DFT results

formula	space group	system	theory	remark	result
rutile (titanium dioxide)	-	O vacancy, charge 0, spin 1, about C1 symmetry, nucleus: Ti with 6 O at 1.98 to 2.05 Å, 5.45 Å from the atom with the most spin	r²SCAN on HSE06 geometries	not checked against measurements	quadrupole coupling eQVzz/h of ⁴⁷Ti 18.6 MHz
m-zirconium dioxide	-	Ti at the Zr position, charge +1, spin 1/2, about C1 symmetry, nucleus: Ti with 7 O at 1.86 to 2.29 Å, part of the defect, 2.07 Å from the atom with the most spin	PBEsol on HSE06 geometries	not checked against measurements; a lower, rearranged state exists	quadrupole coupling eQVzz/h of ⁴⁷Ti 16.3 MHz
rutile tin dioxide	-	Ti at the Sn position, charge +1, spin 1/2, about C2v symmetry, nucleus: Ti with 6 O at 1.85 to 2.21 Å, part of the defect, 2.21 Å from the atom with the most spin	PBEsol on HSE06 geometries	not checked against measurements	quadrupole coupling eQVzz/h of ⁴⁷Ti -16.9 MHz
beta-silicon nitride	-	Ti at the Si position next to the H interstitial, charge -2, spin 1/2, about Cs symmetry, nucleus: Ti with 1 H at 1.78 Å and 4 N at 1.93 to 2.07 Å, part of the defect and with the most spin	HSE06	not checked against measurements	quadrupole coupling eQVzz/h of ⁴⁷Ti -51.4 MHz; field-gradient asymmetry η 0.82
diamond cubic Si	Fd-3m	Ti on Si's site, charge -1, spin 1/2, about D2d symmetry, nucleus: Ti with 4 Si at 2.50 Å, part of the defect and with the most spin	HSE06	not checked against measurements; sensitive to the k-mesh	quadrupole coupling eQVzz/h of ⁴⁷Ti 25.2 MHz; field-gradient asymmetry η 0.00
bixbyite indium(III) oxide	Ia$\bar{3}$	Ti at the In position next to an O self-interstitial, charge 0, spin 1/2, on the In site with 6 O at a mean 2.19 Å, about C1 symmetry, nucleus: Ti with 7 O at 1.85 to 2.23 Å, part of the defect, 1.85 Å from the atom with the most spin	r²SCAN on HSE06 geometries	not checked against measurements; this charge is never the stable one	quadrupole coupling eQVzz/h of ⁴⁷Ti -38.5 MHz
m-hafnia	-	Ti at the Hf position, charge -1, spin 1/2, about C1 symmetry, nucleus: Ti with 7 O at 2.03 to 2.32 Å, part of the defect and with the most spin	PBEsol on HSE06 geometries	not checked against measurements	quadrupole coupling eQVzz/h of ⁴⁷Ti 55.8 MHz
tetragonal SrTiO3	I4/mcm	Mg on Ti's site, charge -1, spin 1/2, about C1 symmetry, nucleus: Ti with 6 O at 1.87 to 2.08 Å, 1.95 Å from the atom with the most spin	r²SCAN on HSE06 geometries	this charge is never the stable one; some of the distortion may be the host's own	quadrupole coupling eQVzz/h of ⁴⁷Ti 23.1 MHz; net spin on the atom (in its Voronoi cell) -0.033 electrons